MnCo3Al2 [P4/mmm], (101) face, 10.7 Å thick film / GGA-PBEsol / density of states within about 0.2 eV of the Fermi energy 0.674 states/eV per atom / degree of spin polarisation around EF 27.89 % / max. atomic spin moment ms 3.049 μB
La2GaAl5 [Amm2], (010) face, 6.6 Å thick film / rev-vdW-DF2 / density of states within about 0.2 eV of the Fermi energy 0.850 states/eV per atom
HfNb2TiO8 [Imm2], (100) face, 10.1 Å thick film / GGA-PBEsol / density of states within about 0.2 eV of the Fermi energy 0.464 states/eV per atom
InAu2Sb [P4/mmm], (110) face, 5.6 Å thick film / MS-B86bl (remark: doubtful) / density of states within about 0.2 eV of the Fermi energy 0.427 states/eV per atom
α-FeSi2 / DFT-LDA / density of states within about 0.2 eV of the Fermi energy 0.397 states/eV per atom / ⟨vF⟩ 2.264 10⁵ m/s
Ni2SnSb [P-6m2], (11-20) face, 5.9 Å thick film / HSE12s / density of states within about 0.2 eV of the Fermi energy 0.348 states/eV per atom
Y2Pt4InAl [P-3m1], (10-10) surface, 11.5 Å film / OFR2 / density of states within about 0.2 eV of the Fermi energy 0.518 states/eV per atom
Mn5Al [Cmmm], (100) face, 5.8 Å thick film / GGA-PBEsol (remark: doubtful) / density of states within about 0.2 eV of the Fermi energy 1.105 states/eV per atom / degree of spin polarisation around EF 4.74 % / max. atomic spin moment ms 3.203 μB
LaPdSi [P63/mmc], (11-20) face, 6.3 Å thick film / HSE12s / density of states within about 0.2 eV of the Fermi energy 0.745 states/eV per atom
VRu3 [Pm-3m], (111) face, 6.5 Å thick film / rMS-RPBEl / density of states within about 0.2 eV of the Fermi energy 1.349 states/eV per atom
Zr3PtNi2Zn3 [P-62m], (10-10) face, 12.0 Å thick film / r²SCAN / density of states within about 0.2 eV of the Fermi energy 0.718 states/eV per atom
YPt2Si [Pnma], (100) face, 10.9 Å thick film / v2-sregTM / density of states within about 0.2 eV of the Fermi energy 0.593 states/eV per atom